Calculated properties

IrPd$_{3}$Si$_{4}$ (Pm), uniaxial strain ∥ [001]: -1.5% by DFT-PBE => maximum first-shell bond length around palladium 2.929 Å, average lateral strain 0.575 %